{"compound": "barium lead tin oxide BaPbSn2O6", "space_group": "Amm2", "method": "DFT (PBEsol)", "transverse sound velocity v_t of the polycrystalline aggregate [km s⁻¹]": 3.062, "elastic Debye temperature θ_D [K]": 421.6}
{"compound": "Al1 B1 Ga4 N6", "space_group": "R3", "method": "DFT (PBEsol)", "transverse sound velocity v_t of the polycrystalline aggregate [km s⁻¹]": 4.793, "elastic Debye temperature θ_D [K]": 731.8}
{"compound": "Ni9ZnSn2 intermetallic", "space_group": "P4/mmm", "method": "DFT (PBEsol)", "transverse sound velocity v_t of the polycrystalline aggregate [km s⁻¹]": 2.908, "elastic Debye temperature θ_D [K]": 424.0}
{"compound": "LaY4 intermetallic", "space_group": "Cmmm", "method": "r2SCAN meta-GGA", "transverse sound velocity v_t of the polycrystalline aggregate [km s⁻¹]": 2.148, "elastic Debye temperature θ_D [K]": 218.6}
{"compound": "rubidium lanthanum lutetium telluride Rb2LaLuTe4", "space_group": "P2/m", "method": "DFT (PBEsol)", "transverse sound velocity v_t of the polycrystalline aggregate [km s⁻¹]": 1.724, "elastic Debye temperature θ_D [K]": 170.8}
{"compound": "ScPdGa intermetallic", "space_group": "P63/mmc", "method": "DFT (PBEsol)", "transverse sound velocity v_t of the polycrystalline aggregate [km s⁻¹]": 2.651, "elastic Debye temperature θ_D [K]": 345.4}
{"compound": "Ag2 Hg1 S3 Se1 Si1", "space_group": "Cm", "method": "DFT (PBEsol)", "transverse sound velocity v_t of the polycrystalline aggregate [km s⁻¹]": 1.705, "elastic Debye temperature θ_D [K]": 202.9}
{"compound": "cadmium beryllium selenide Cd3Be2Se5", "space_group": "Imm2", "method": "DFT (PBEsol)", "transverse sound velocity v_t of the polycrystalline aggregate [km s⁻¹]": 2.097, "elastic Debye temperature θ_D [K]": 245.8}